DFT results

1. Cu8Sn (space group I4/mmm), (001) facet, 3.7 Å film: HSE06 (remark: doubtful: it includes the strain energy of another functional's geometry) surface energy 1.2 J/m²
2. VNi2Al (space group P4/mmm), (110) facet, 5.6 Å film: PET-OMat-S (machine-learned potential) surface energy 2.1 J/m²
3. BaAu2GaAl (space group I-4m2), (100) facet, 8.9 Å film: WC (remark: doubtful: it includes the strain energy of another functional's geometry) surface energy 0.9 J/m²
4. Hf2WSi2 (space group P4/mbm), (100) facet, 13.2 Å film: MS-PBEl (remark: doubtful: it includes the strain energy of another functional's geometry) surface energy 2.6 J/m²
5. NaO2Cl (space group C2/c), (100) facet, 8.7 Å film: r2SCAN surface energy 0.2 J/m²
6. MnFe4 (space group R-3m), (0001) facet, 8.0 Å film: MEAM (force field) surface energy 2.4 J/m²
7. MgAg2GeO4 (space group I-4), (100) facet, 7.5 Å film: HSE06 (remark: doubtful: it includes the strain energy of another functional's geometry) surface energy 1.0 J/m²
8. InAl4N2P3 (space group R3m), (11-20) surface, 7.3 Å film: r2SCAN surface energy 0.7 J/m²
9. RhGe4 (space group P3121), (10-10) facet, 14.3 Å film: HISS (remark: doubtful: it includes the strain energy of another functional's geometry) surface energy 1.1 J/m²
10. Pd5CuGa6 (space group Cmmm), (010) facet, 6.5 Å film: PET-OMat-S (machine-learned potential) surface energy 0.7 J/m²
11. Mo2Cr (space group P-3m1), (0001) facet, 7.9 Å film: LDA (remark: doubtful: it includes the strain energy of another functional's geometry) surface energy 3.6 J/m²
12. Mg5La2Y (space group I4/mmm), (110) facet, 7.7 Å film: PET-MAD-S 1.6 (machine-learned potential) surface energy 0.8 J/m²
13. CoNiCu4 (space group Cm), (010) facet, 3.7 Å film: HSE06 (remark: doubtful: it includes the strain energy of another functional's geometry) surface energy 1.5 J/m²
14. Ag4Cu3Al (space group R3m), (11-20) surface, 5.6 Å film: PBEsol surface energy 1.3 J/m²
15. CaAuBi2 (space group I4/mmm), (100) surface, 11.7 Å film: PBEsol surface energy 0.6 J/m²
16. RhNi4 (space group I4/m), (101) facet, 9.0 Å film: PBEsol surface energy 2.7 J/m²